compound	symmetry	system	theory	remark	result
Sr6SiGeN6	R3	-	r²SCAN	-	formation enthalpy -0.96 eV/atom
GeSi₆C	Amm2	tin substitutional on silicon (next to 1 C), on 1 of 24 sublattice sites	TASK	-	DOS near E_F (about ±0.4 eV) 0.066 states/eV per atom
Pt₂Pd₃Zn₂	C2/m	-	GGA-PBEsol	without LO-TO splitting	highest-frequency Γ mode without LO–TO splitting 206 1/cm
CaMg₃C₄O₁₂	R32	phosphorus substitutional on oxygen (site 2 of 3), on 1 of 24 sublattice sites	SCAN+rVV10	-	total magnetic moment per cell 1 μ_B; highest spin magnetic moment among all atomic sites 0.383 μ_B